ωB97X-D3(BJ) predicts that the transition state of the gas-phase ligand exchange MoHCp(CO)3 + SiH3N(CH3)2 → Mo(N(CH3)2)Cp(CO)3 + SiH4 (singlet path) has a Mo-H distance (breaking bond) of 2.17 Å, a Mo-H Mayer bond order (breaking bond) of 0.35, a Si-N distance (breaking bond) of 1.91 Å, a Si-N Mayer bond order (breaking bond) of 0.64, a Mo-N distance (forming bond) of 2.24 Å and a Mo-N Mayer bond order (forming bond) of 0.50.